{"formula": "cubic Fr2NaMoBr6", "sg": "Fm-3m, no. 225", "xc": "r²SCAN+U+rVV10", "molecular-field ordering temperature [K]": 4.6, "Weiss constant θ [K]": -14, "magnon band width [meV]": 1.6, "maximum magnon propagation speed [km s⁻¹]": 1.3}
{"formula": "hexagonal ThGaAl", "sg": "P-6m2, no. 187", "xc": "DFT (r2SCAN)", "unscreened intraband plasma energy [eV]": 2.10, "smallest eigenvalue of the unscreened plasma frequency tensor [eV]": 1.97, "lowest bulk plasmon energy [eV]": 14.26, "−ε_1/ε_2 at 633 nm": 0.16, "absorptance averaged over the solar spectrum in the opaque limit [%]": 42, "visible light transmittance of a 10 nm film [%]": 22}
{"formula": "Ba2Pt3CuGa4", "sg": "P-4m2", "xc": "DFT (r2SCAN)", "Ba 5d PDOS at E_F (states/eV/Ba atom)": 0.51, "Pt 5d PDOS at E_F (states/eV/Pt atom)": 0.28, "Cu 3d PDOS at E_F (states/eV/Cu atom)": 0.11, "Ga 4s PDOS at E_F (states/eV/Ga atom)": 0.069, "Ga 4p PDOS at E_F (states/eV/Ga atom)": 0.60}
{"formula": "Ta6S", "sg": "P-1", "xc": "DFT (r2SCAN)", "plasma frequency [eV]": 1.89, "r.m.s. Fermi speed [×10⁵ m/s]": 2.17, "ρ_0 × λ [×10⁻¹⁶ Ω m²]": 33.0, "smallest intraband plasma frequency [eV]": 1.62, "maximum plasma frequency [eV]": 2.13, "figure of merit ρλ along the optimal transport axis [×10⁻¹⁶ Ω m²]": 27.6}
{"formula": "tetragonal Cs3NiF7", "sg": "P4/mbm, no. 127", "xc": "r²SCAN+U", "shortest Ni–F distance [Å]": 1.78, "shortest Cs–F distance [Å]": 2.99}
{"formula": "rhombohedral La2CSe", "sg": "R-3m, no. 166", "xc": "DFT (r2SCAN)", "colour parameter L*": 57, "a* value": 7, "colour coordinate b*": -4, "CIELAB chroma": 8}
{"formula": "Ba2BiO4", "sg": "I4/mmm", "xc": "DFT (r2SCAN)", "unscreened intraband plasma energy [eV]": 2.81, "smallest eigenvalue of the unscreened plasma frequency tensor [eV]": 0.15, "lowest bulk plasmon energy [eV]": 1.60, "interband threshold energy E_ib [eV]": 2.62, "extent of the optically clear region above the plasmon energy [eV]": 1.02, "absorptance averaged over the solar spectrum in the opaque limit [%]": 68}
{"formula": "orthorhombic Fe6Ni5Rh", "sg": "Cmmm, no. 65", "xc": "DFT (r2SCAN)", "incompressibility [GPa]": 195}
{"formula": "orthorhombic CaLa", "sg": "Pmmn, no. 59", "xc": "DFT (r2SCAN)", "size of the La NMR quadrupolar coupling C_Q [MHz]": 42.6, "highest NQR transition frequency for La [MHz]": 9.11}
{"formula": "monoclinic Hf2Zr2C3", "sg": "C2/m, no. 12", "xc": "DFT (r2SCAN)", "⟨ε_2^inter⟩ (800–2500 nm)": 16}
{"formula": "monoclinic CaLa2Co4Ga2", "sg": "C2/m, no. 12", "xc": "DFT (r2SCAN)", "average volume per atom [Å³ per atom]": 19.9}
{"formula": "tetragonal Pd9InSb2", "sg": "P4/mmm, no. 123", "xc": "DFT (r2SCAN)", "electron occupation of the 4d subshell per palladium atom": 9.4, "mean energy of the filled palladium 4d states measured from the Fermi level [eV]": -3.05, "electron occupation of the 5s subshell per indium atom": 1.2, "mean energy of the filled indium 5s states measured from the Fermi level [eV]": -6.09, "electron occupation of the 5p subshell per indium atom": 1.9, "mean energy of the filled indium 5p states measured from the Fermi level [eV]": -3.98}
{"formula": "Rb2SiCl6", "sg": "Fm-3m", "xc": "hybrid DFT (HSE06)", "calculated bandgap energy [eV]": 4.43}
{"formula": "tetragonal CsBaMg2F7", "sg": "P4/mmm, no. 123", "xc": "r²SCAN shifted to the HSE06 gap", "n_o(589 nm)": 1.48, "index of refraction for c-polarized light (589 nm)": 1.47}
{"formula": "monoclinic KMgAsSe3", "sg": "P2_1/m, no. 11", "xc": "r²SCAN+rVV10", "conduction-band density-of-states effective mass [mₑ]": 0.63, "N_c at 300 K [cm^-3]": 1.2e+19, "E_CB2 − E_CB1 [eV]": 0.89, "hole effective mass m_h* [mₑ]": 0.80, "m_dh* [mₑ]": 3.3, "effective density of states for holes at T = 300 K [cm^-3]": 1.5e+20}
{"formula": "SrV2F6", "sg": "P-31m", "xc": "r²SCAN+U", "K/G": 3.43, "longitudinal sound velocity [km s⁻¹]": 5.12, "transverse elastic wave velocity v_t [km s⁻¹]": 2.35, "Debye velocity [km s⁻¹]": 2.64, "characteristic Debye temperature Θ [K]": 320, "theoretical minimum κ_L [W m-1 K-1]": 0.91}